## formation of WOCl2 and CO2 from WO2Cl2 and CO by gas-phase O-atom transfer
ωB97X-D3(BJ) results
activation entropy at 298 K and 1 bar (from separated reactants, singlet path): -149.9 J/(mol K)
zero-point contribution to the activation enthalpy (from separated reactants, singlet path): 5.6 kJ/mol

## amorphous Si3N4 with 4.3 NH2 and 4.3 NH per nm², reaction N-H* + Si2Cl6 → N-Si(SiCl3)Cl2* + HCl, 1.16 nm² cell, gas at 10 Pa
transition-state theory on r2SCAN+rVV10 results
remark: this method missed its lab check on sticking probabilities; includes a surface proton's move; its edge-sharing tetrahedra may be unusually reactive; one patch of a glass that a learned potential made; the adsorbed by-product has given its proton to another atom; the slab has a lower form
log10 of the net rate per site in s⁻¹, ignoring competing reactions (150 °C): 3.6
log10 of the net rate per site in s⁻¹, ignoring competing reactions (250 °C): 2.5
log10 of the net rate per site in s⁻¹, ignoring competing reactions (350 °C): 1.7
log10 of the net rate per site in s⁻¹, ignoring competing reactions (450 °C): 1.1

## transition state for the gas-phase protolysis reaction NbCl5 + HI → NbCl4I + HCl, singlet PES
ωB97X-D3(BJ) results
magnitude of the imaginary frequency: 633 cm-1
total Hirshfeld charge on the first reactant's atoms: -0.03 e

## alpha-NbO2 in I41/a, S on O's site, on the 16f site with 3 Nb neighbours at a mean 2.04 Å
r2SCAN with HSE06 band edges results
remark: a lower state may be missing; a further charge may be stable
only stable charge: 0.00 e

## wz-Ga0.75Sc0.25N with a cation-site Al concentration of 33.3%, fully relaxed Ga20Al16Sc12N48 supercell, one special quasi-random structure
LDA results
lattice constant a: 3.221 Å
lattice constant c: 5.063 Å

## gas-phase DEA reaction MoF3Cl3 + e⁻ → MoF3Cl2 + Cl⁻
ωB97M-V//ωB97X-D3(BJ) results
remark: not checked against measurements
thermochemical threshold energy at 0 K: -2.26 eV

## diffusion of the Co self-interstitial along the coincidence interface of B20 CoSi(001) with two sheets of graphene, matched at 4:15 surface cells, rotated by 15°, graphene strained by 0.8% and -3%
RPBE+D4 results
remark: the same calculation in r2SCAN missed its lab check; an idealized interface; its dispersion energy is unsure; not relaxed in its magnetic state; the interface was relaxed in a higher electronic state
migration barrier (along [100]): 1.64 eV

## an adlayer of NO on Co/Si-terminated CoSi(100), 1.17 nm² cell
optB88-vdW//rev-vdW-DF2 results
remark: not checked against measurements; a forced packing, past saturation
mean adsorption energy per adsorbate (negative if bound) (15.4 per nm²): -1.21 eV